DFT results

gas-phase reaction Sn(NHMe)4 → SnH(NHMe)3 + HN=CH2 by CCSD(T)//PBE0-D3(BJ) (remark: not checked against measurements) -> reaction enthalpy at 298 K 108.8 kJ/mol
Si, Fe at a substitutional site, charge +1, spin 3/2, about Cs symmetry, nucleus: Si with 4 Si at 2.32 to 2.36 Å, 3.95 Å from the atom with the most spin, mean of 2 alike by HSE06 (remark: not fully relaxed; may be spin-contaminated; not a gapped ground state in this method; sensitive to the k-mesh; the isotropic part lacks core polarization) -> isotropic ²⁹Si hyperfine coupling a -4.08 MHz, axial ²⁹Si hyperfine coupling b (A∥ = a + 2b) -0.64 MHz
gaseous LaMe, name: methyllanthanum by B2GP-PLYP-D3(BJ)//ωB97X-D3(BJ) (remark: not checked against measurements) -> adiabatic ionization energy 5.45 eV
gas-phase reaction Zr(OMe)3(OSiMe3) → Zr(OMe)3 + OSiMe3 by a collision-limit estimate on ωB97M(2)//PBE0-D3(BJ) (remark: not checked against measurements) -> log10 of an upper bound on the high-pressure rate constant in s⁻¹ (200 °C) -40.5, log10 of an upper bound on the high-pressure rate constant in s⁻¹ (300 °C) -29.8, log10 of an upper bound on the high-pressure rate constant in s⁻¹ (400 °C) -22.3
amorphous Si2N2O, reaction Si-O + HBr → Si-Br + H-O of one molecule with one Si-O bond, at one 1.62 Å bond picked for a low transition state, with the attacked Si bonded to 2 O and 2 N, and the leaving O to 2 Si at an angle of 120° to the bond by r2SCAN+rVV10 (remark: a learned potential made the glass) -> zero-point correction to the energy of the molecule beside the bond before it reacts (relative to the free gas and the empty glass) 0.08 eV
manganese–cadmium neutral-atom pair in isolation, lowest-lying state found, classical elastic scattering, repulsive part of the interaction, vs. relative kinetic energy by scalar-relativistic PBE0 (remark: not checked against measurements) -> momentum-transfer cross section (at 100 eV) 4.36 Å², momentum-transfer cross section (at 300 eV) 2.61 Å², momentum-transfer cross section (at 1000 eV) 1.41 Å², momentum-transfer cross section (at 3000 eV) 0.752 Å²
β-Si3N4, Ti–H defect pair (Ti_Si–H_i), charge -1, Cs symmetry, local vibrational mode: the highest of 8, mainly a stretch of Ti-H by HSE06 at r2SCAN's lattice -> harmonic wavenumber 1736 cm-1
gas-phase reaction HfCp2(NEt2)2 → HfCp2(NEt2) + NEt2 by ωB97M-V//PBE0-D3(BJ) (remark: not checked against measurements) -> bond dissociation enthalpy at 298 K 303.8 kJ/mol, Gibbs energy of reaction at 298 K and 1 bar 239 kJ/mol, Gibbs energy of reaction at 500 K and 1 bar 195 kJ/mol, Gibbs energy of reaction at 700 K and 1 bar 152 kJ/mol
SiI2(ads) → SiI(ads) + I(ads) on CoSi(100) with mixed Co/Si termination by optB88-vdW//rev-vdW-DF2 (remark: not checked against measurements) -> reaction energy (each species adsorbed separately) 0.02 eV
solid In(py)Br3, molecular lattice, primitive orthorhombic, sp. gr. Pbca, Z = 8 by r2SCAN-D4//rev-vdW-DF2 (remark: the same calculation in rev-vdW-DF2 missed its lab check on differences between like compounds; the crystal's structure is less sure, from a coarse mesh) -> static sublimation energy (no vibrations) 110.4 kJ/mol, sublimation enthalpy at 298 K 105.0 kJ/mol, D4 dispersion part of the static sublimation energy 49.0 kJ/mol
alpha-Al2O3, Hf incorporated on the Al sublattice, spin-polarized, total moment 0 μB at charge state +1 and 1 μB at charge state 0 by DD-r2SCAN (remark: such values missed their lab check) -> emission width at 0 K (electron capture at charge +1) 0.73 eV, emission width at 0 K (hole capture at charge 0) 0.73 eV
CH3NH2(ads) → CH3NH(ads) + H(ads) on CoSi2(110) with mixed Co/Si termination by harmonic transition-state theory on optB88-vdW//rev-vdW-DF2 (remark: the same calculation in rev-vdW-DF2 missed its lab check on barriers) -> log10 of the forward rate constant in s⁻¹ (200 °C) 3.8, log10 of the forward rate constant in s⁻¹ (300 °C) 5.4, log10 of the forward rate constant in s⁻¹ (400 °C) 6.5, log10 of the backward rate constant in s⁻¹ (300 °C, per site at unit coverages) 1.9, log10 of the reaction probability per collision from the gas (300 °C) -1.3
Sr_Zr at the 180° domain wall on (010) in polar orthorhombic ZrO2 (space group Pca2_1), opposite tetragonal-mode signs in the two domains, no polar-layer offset (locally Pbca), q = -2, defect at nonpolar parent coordinates (0, 0, 0), 54 Å² of DW per defect by r2SCAN on r2SCAN+rVV10 geometries (remark: not checked against measurements; uncorrected for its images' field, which can attract the wall) -> binding energy to the wall (positive if they attract) 0.112 eV, size of its energy difference between the two domains 0.000 eV
amorphous HfO2 with 6.7 OH per 100 Å² of surface, reaction O-[C4H12NSi]* + HfCp2Me2 → O-Hf(C5H5)2Me* + [C4H12NSi]Me (HfCp2Me2 = bis(cyclopentadienyl)dimethylhafnium) at a full inhibitor layer of bis(dimethylamino)dimethylsilane (bound by SiMe2(NMe2)2 + H* → SiC4H12N* + C2H7N; 1.7 per nm²), less one molecule per cell,, cell footprint 1.19 nm² by rev-vdW-DF2//r2SCAN+rVV10 (remark: not checked against measurements; an unconfirmed saddle; one patch of a glass that a learned potential made; other bonds change too) -> transition-state energy (relative to the separated reactants) 1.69 eV, activation barrier (from the adsorbed state) 2.69 eV
H at an interstitial site in a-InGaZnO4, 168-atom cell, configuration 5 by DD-PBE0 (remark: a learned potential made the glass; the activation energy is too high, to judge by measurements) -> long-range migration barrier from the deepest site (charge +1) 1.33 eV
dissociative attachment of a free electron to H2CS (gas phase, products HCS⁻ and H) by B2GP-PLYP-D3(BJ)//ωB97X-D3(BJ) (remark: not checked against measurements) -> thermochemical threshold energy at 0 K 3.05 eV
dissociative attachment of a free electron to RhOCl2 (gas phase, products RhCl2⁻ and O) by r2SCAN-D4//ωB97X-D3(BJ) (remark: not checked against measurements) -> thermochemical threshold energy at 0 K 0.87 eV
asymmetric 51.7° grain boundary (6 -8 5)/(2 0 -1) (Σ25) in L12 Al3Sc by r2SCAN (remark: not checked against measurements) -> grain boundary energy 1.1 J/m²
breakup of the free negative ion InH2(NiPr2)⁻ into InH(NiPr2) and H⁻ fragments by ωB97M-V//ωB97X-D3(BJ) (remark: not checked against measurements) -> dissociation energy at 0 K 2.74 eV
clean Mo(110), C atom (in CH3S; bonded to 3 H and S) of reacted MeSH (split into CH3S (on Mo) and H (on Mo)), adsorbed at an areal density of 0.89/nm² by PBEsol ΔSCF on r2SCAN+rVV10 geometries (remark: its lab check passed, but had no case like this; other products may be lower) -> core-level C 1s binding energy (from the Fermi level, calibrated to one measured line) 284.89 eV
Ir (Fm-3m), Zn_Ir at the unstable stacking fault along the 1/6[11-2] slip path on (111) by RPBE on r2SCAN geometries (remark: not checked against measurements) -> segregation energy (on the site nearest the fault plane, negative if bound) -0.172 eV
α-cristobalite SiO2(101) with 4.9 Q³ silanols/nm², Hf atom (bonded to 4 Cl, and to 2 O of the surface) of intact adsorbed HfCl4, adsorbed at an areal density of 0.61/nm² by r2SCAN+rVV10 -> shortest bond length Hf-Cl 2.30 Å, longest bond length Hf-Cl 2.41 Å, shortest bond length Hf-O (to the surface) 2.29 Å, longest bond length Hf-O (to the surface) 2.49 Å, height above the adsorbate-free surface's top heavy atom 1.2 Å
CH3CHNCH3_ad → CH3CNCH3_ad + H_ad on IrSi (011) (Si-terminated, axes b < a < c) by optB88-vdW//rev-vdW-DF2 (remark: the same calculation in rev-vdW-DF2 missed its lab check) -> activation barrier from the adsorbed reactant 0.45 eV, energy of the transition state relative to the gas-phase reactant -1.25 eV
HfF4(100) surface, reaction Hf* + 4 F* + 3 HBr(g) → Hf vacancy + HfFBr3(g) + 3 HF(g) at a top Hf atom (originally bonded to 6 F), simulation cell with a 1.52 nm² cross-section parallel to the surface by r2SCAN+rVV10 (remark: this method missed its lab check on which materials etch) -> overall reaction energy per atom removed 4.20 eV
the reaction Ru(C2H5)Cp(CO)2* + O* → Ru(C2H5)Cp(CO)* + CO2* on Ru(0001) precovered with 5.0 O per nm², 1.59 nm² cell by optB88-vdW//rev-vdW-DF2 (remark: the same calculation in rev-vdW-DF2 missed its lab check on clean surfaces' barriers; the barrier may be too low, as DFT didn't follow the whole path; DFT didn't follow the whole path) -> activation barrier from the separately adsorbed reactants 1.45 eV
clean RuAl(110), surface Al atom (bonded to 6 Ru and 4 Al, and to Al of the adsorbate; 0.1 Å below the adsorbate-free surface's top heavy atom) beside intact adsorbed AlMeCl2, adsorbed at an areal density of 1.00/nm² by r2SCAN ΔSCF on r2SCAN+rVV10 geometries (remark: its lab check passed, but had no case like this; at best metastable, as a reacted form is lower) -> core-level Al 2p3/2 binding-energy shift (relative to the substrate's own line) 0.12 eV, initial-state part of the Al 2p3/2 shift (relative to the substrate's own line) 0.29 eV, final-state (screening) part of the Al 2p3/2 shift (relative to the substrate's own line) -0.17 eV
bare NiAl(110), Ru atom (in a molecule with no bond to the surface; bonded to 10 C) of intact adsorbed Ru(EtCp)2, coverage 1.08 per nm² by RPBE ΔSCF on r2SCAN+rVV10 geometries (remark: its lab check passed, but had no case like this; its calibration, in a metal, may not carry over; the hole is probably overscreened in this small cell; a charge-transfer final state, so the main line may lie higher; less sure for a transition metal in a compound) -> core-level Ru 3d5/2 binding energy (from the Fermi level, calibrated to one measured line) 280.16 eV
V (Im-3m), O interstitial migration by r2SCAN + harmonic transition-state theory (remark: this method missed its lab check on diffusivities; run without spin, though r2SCAN would give the crystal moments) -> log10 of the diffusivity in m²/s (100 °C) -24.2, log10 of the diffusivity in m²/s (400 °C) -16.4, log10 of the diffusivity in m²/s (800 °C) -12.8, activation energy of diffusion (Arrhenius slope at 400 °C) 1.30 eV, log10 of the diffusion prefactor D0 in m²/s (400 °C) -6.7
gaseous GeCl3(dmae), name: trichloro(2-dimethylaminoethoxy)germane by binary-encounter-Bethe (BEB) theory on Hartree-Fock orbitals with an ωB97M-V threshold (remark: not checked against measurements) -> electron-impact ionization rate coefficient (Maxwellian electrons, kT = 2 eV) 3.5e-16 m³/s, electron-impact ionization rate coefficient (Maxwellian electrons, kT = 3 eV) 3.5e-15 m³/s, electron-impact ionization rate coefficient (Maxwellian electrons, kT = 5 eV) 2.7e-14 m³/s, electron-impact ionization rate coefficient (Maxwellian electrons, kT = 10 eV) 1.5e-13 m³/s
amorphous Ga-Zn oxide (Ga:Zn = 2:1), Ga atom (neighbours O at 1.82, 1.87 and 1.89 Å; H at 1.57 Å; nearest metal Ga at 2.85 Å; 1.57 Å from the defect) at an O vacancy holding one H (charge +1; as H on metal; the missing O was bonded to 2 Ga and 1 Zn; nearest metals Ga at 1.8 Å, Zn at 2.0 Å, Ga at 2.5 Å, Zn at 3.1 Å and Ga at 3.3 Å) by HSE06 ΔSCF on r2SCAN geometries (remark: not checked against measurements; a learned potential made the glass; without the cell's charged background, about 0.2 eV higher per unit of positive charge) -> core-level Ga 2p binding-energy shift (relative to its element's mean in the defect-free film) -0.07 eV
8-formula-unit CaTiO3 perovskite supercell with 1 La substituted for Ca and 1 Ga for Ti, monodomain at 0 K and constant strain, one unstressed quasi-random configuration, SG P1, pseudocubic lattice parameters a ≤ b ≤ c by PBEsol (remark: the same calculation in r2SCAN+rVV10 missed its lab check; the cell is polar, so this may be a frozen ferroelectric's response; r2SCAN+rVV10 overestimates undoped CaTiO3's permittivity) -> mean static permittivity 163, static permittivity along a 143, static permittivity along b 180, static permittivity along c 166
phosphorus–gold neutral-atom pair in isolation, energies in the center-of-mass system, collision at zero impact parameter, lowest state found by scalar-relativistic r2SCAN (remark: not checked against measurements) -> distance of closest approach (at 1 eV) 1.713 Å, distance of closest approach (at 3 eV) 1.645 Å, distance of closest approach (at 10 eV) 1.498 Å, distance of closest approach (at 30 eV) 1.301 Å, distance of closest approach (at 100 eV) 1.054 Å, distance of closest approach (at 300 eV) 0.828 Å